formula, functional, remark, result
decomposition of chemisorbed or physisorbed CNH2 to surface-bound CNH and H on N/Ti-terminated TiN(100), r²SCAN+rVV10//rev-vdW-DF2, not checked against measurements, ΔE_rxn (species adsorbed separately) 0.06 eV
the gas-phase dissociative electron attachment e⁻ + AlH(OMe)2 → AlH(OMe) + OCH3⁻, PBE0-D3(BJ)//ωB97X-D3(BJ), not checked against measurements, thermochemical threshold Eth(0 K) 3.24 eV